DFT results

scalar-relativistic CCSD(T) run on Co + Te system (two neutral atoms in free space), lowest state found, head-on (180° c.m. scattering), c.m. energies (remark: not checked against measurements; less sure, as one determinant describes the pair poorly) finished: distance of closest approach r_0 at E = 1 eV = 1.825 Å
PBEsol on HSE06 geometries run on monoclinic Ga₂O₃, carbon-carbon pair (C_O–C_O), charge -1, spin 1/2, on the O site with 3 Ga at a mean 1.87 Å and the O site with 3 Ga at a mean 1.87 Å, about C2h symmetry, nucleus: Ga with 5 O at 1.96 to 2.25 Å and 1 C at 1.99 Å, 1.99 Å from the atom with the most spin, mean of 2 alike finished: ⁶⁹Ga nuclear quadrupole coupling eQV_zz/h = -46.1 MHz, integrated spin magnetization in the atom's Voronoi volume = 0.002 electrons
r2SCAN+rVV10 run on zinc blende Al0.83Sc0.17N with Lu on 2.08% of the cation sites, stress-free, one quasi-random Al39Sc8LuN48 cell finished: volume/cation = 22.23 Å³
RPBE//r2SCAN+rVV10 run on amorphous SiO₂ surface with 4.1 OH nm⁻², etch step (*O)2Si(OH)2 + HF(g) → (*O)2SiF(OH) + H2O(g) (HF replacing OH, with a neighbouring group of the surface as the proton's relay), initial d(Si–O) = 1.60, 1.63, 1.64, 1.64 Å at one Si site, 1.45 nm² supercell (remark: r2SCAN+rVV10 missed its lab check on barriers; one patch of a glass that a learned potential made; one site of one small amorphous model; the surface is metastable, as it has a lower form) finished: activation barrier relative to the adsorbed state = 1.06 eV, saddle-point energy relative to the separated reactants = 0.59 eV, reverse activation barrier relative to the adsorbed products = 0.42 eV
r²SCAN run on amorphous InGaZnO_x (In/Ga/Zn molar ratio 2/2/1), O atom (bonded to 2 In and 1 Ga; 2.20 Å from the defect) at interstitial H (charge -1; as H on metal; nearest metals Ga at 1.8 Å, In at 1.9 Å, Ga at 2.8 Å, In at 3.1 Å and In at 3.3 Å) (remark: not checked against measurements; a learned potential made the glass; usually not the lowest form at this charge; without the cell's charged background, about 0.2 eV higher per unit of positive charge; with the core hole its sign may differ) finished: initial-state O 1s core-level shift (CLS) from the mean O binding energy in the defect-free film = -0.31 eV, initial-state ΔBE(O 1s) vs. the same atom without the defect = -0.12 eV
r²SCAN run on alpha-Al₂O₃, silicon-carbon pair (Si_Al–C_O), charge state -1 (remark: such values missed their lab check, which had only other elements) finished: Al 2p initial-state CLS (binding-energy scale, perfect-crystal reference) of one atom at a distance of 2.2 Å from the defect centre = -1.40 eV, Al 2p initial-state CLS (binding-energy scale, perfect-crystal reference) of one atom at a distance of 2.4 Å from the defect centre = -1.51 eV, Al 2p initial-state CLS (binding-energy scale, perfect-crystal reference) of one atom at a distance of 2.6 Å from the defect centre = -1.35 eV, Al 2p initial-state CLS (binding-energy scale, perfect-crystal reference) of one atom at a distance of 3.2 Å from the defect centre = -0.39 eV
HSE run on H interstitial in low-density amorphous InGaZnO₄ (4.75 g/cm³) (remark: a learned potential made the glass; not checked against measurements; some of its traps are shallow in r2SCAN, and may ionise in a larger cell) finished: SD over sites of E(OH beside 2 trapped e⁻) − E(hydride) at q = -1 = 0.45 eV
r2SCAN + SOC run on intermetallic Zr₂Au₂In (#127), r²SCAN geometry finished: Sharvin conductance per unit area through the (001) plane = 0.495 ×10¹⁵ S/m², Sharvin conductance per unit area through the (100) plane = 0.269 ×10¹⁵ S/m², Sharvin conductance per unit area through the (110) plane = 0.258 ×10¹⁵ S/m², Sharvin conductance per unit area through the (101) plane = 0.474 ×10¹⁵ S/m², Sharvin conductance per unit area through the (111) plane = 0.453 ×10¹⁵ S/m²
r2SCAN with a full core hole run on amorphous In-Ga-Zn oxide (In:Ga:Zn = 2:1:2), O atom (neighbours Ga at 1.86 Å (which has 4 O), Ga at 2.04 Å (5 O), Zn at 2.12 Å (4 O), In at 2.24 Å (6 O)), defect-free, quenched sample 2, 1 eV broadening, energy scale calibrated to ZnO's measured peak (remark: such values missed their lab check; a learned potential made the glass) finished: photon energy at which the O K-edge absorption cross section first reaches 0.25 Mb = 532.63 eV, intensity-weighted mean energy of the O K-edge absorption (528–548 eV) = 538.70 eV, oxygen K-edge absorption peak energy (1st of 2 peaks) = 534.8 eV, O K-edge photoabsorption peak location (no. 2 of 2) = 541.8 eV
RPBE//rev-vdW-DF2 run on RhCl(CO)₂/RhAl(110) with mixed Al/Rh termination (remark: the same calculation in rev-vdW-DF2 missed its lab check; some starts fell apart, so it may be short-lived) finished: energy of adsorption (negative = exothermic) = -1.86 eV, formation energy relative to Rh(s), CH₄(g), H₂O(g), HCl(g) and H₂(g) = 2.77 eV
rev-vdW-DF2 run on the reaction RuO2* → RuO* + O* on Ru(0001) finished: length of the breaking Ru-O bond in the transition state = 2.40 Å, ν_imag of the transition state (magnitude, slab frozen) = 125 cm-1, transition-state net Bader charge of the adsorbate = -1.31 e, zero-point energy contribution to the forward activation barrier = -0.02 eV
HSE06 on r2SCAN geometries run on non-crystalline In-Zn oxide of metal composition In:Zn = 1:1, O atom (bonded to 4 In; 3.95 Å from the defect) at interstitial H (charge -1; as a hydroxyl; nearest metals In at 2.6 Å, In at 2.6 Å, Zn at 2.7 Å, In at 2.7 Å and Zn at 2.7 Å) (remark: such values missed their lab check; a learned potential made the glass; the structure isn't a minimum in HSE06; it may ionize in a larger cell; metals trap two of the electrons, and in HSE06 such forms are almost never as stable as charge +1; includes a lasting rearrangement of the glass) finished: C_Q(¹⁷O) = 3.51 MHz